DFT results

HfTi2AlN (Cmcm), neutral B interstitial, 30-atom cell, from the pure elements / vdW-DF3-opt2 (remark: doubtful: it includes the strain energy of another functional's geometry) / formation energy E_f 0.7 eV
Ba₅Ga₅Sn (P6̄m2), neutral Baᵢ defect, 33-atom cell, from the pure elements / OFR2 (remark: doubtful: it includes the strain energy of another functional's geometry) / formation energy E_f 1.8 eV
FePd3Au (C2/c), neutral Pd vacancy (next to 3 Au, 2 Fe and 7 Pd), 30-atom cell, from the pure elements / DFT-PBEsol / formation energy E_f 1.5 eV
NaMnCl3 (R-3), neutral Cl vacancy, 30-atom cell, from the pure elements / AM05 (remark: doubtful: it includes the strain energy of another functional's geometry) / formation energy E_f 4.0 eV
AsTa₃ (P1), neutral V_As defect, 32-atom cell, As-rich / DFT-PBEsol / formation energy E_f 3.5 eV
Ga₃In₂P₃S₃ (Pm), neutral V_Ga defect (next to 4 P), 33-atom cell, from the pure elements / r2SCAN+D4 (remark: doubtful: it includes the strain energy of another functional's geometry) / formation energy E_f 5.0 eV
Mo₃S₂Se₆W (Pm), neutral V_Se defect (site 2 of 6), 24-atom cell, from the pure elements / rVV10 / formation energy E_f 2.7 eV
AgBr₂ClCs (I4/mmm), neutral Br_Cl defect, 30-atom cell, from the pure elements / DFT-PBEsol / formation energy E_f 0.1 eV
pentlandite Co₈FeS₈, neutral V_S defect (5-fold site), 34-atom cell, from the pure elements / DFT-PBEsol / formation energy E_f 5.6 eV
SnSi5Ge6 (P2), neutral Sn-on-Ge antisite (next to 4 Si), 24-atom cell, from the pure elements / DFT (r2SCAN) / formation energy E_f 0.5 eV
Au₂Cu (P6̄2m), neutral V_Cu defect (site 2 of 2), 27-atom cell, Au-rich / DFT (LDA) (remark: doubtful: it includes the strain energy of another functional's geometry) / formation energy E_f 1.1 eV
BrH₂ISr₂ (P4mm), neutral Brᵢ defect, 24-atom cell, from the pure elements / hybrid DFT (HSE06) (remark: doubtful: it includes the strain energy of another functional's geometry) / formation energy E_f 0.6 eV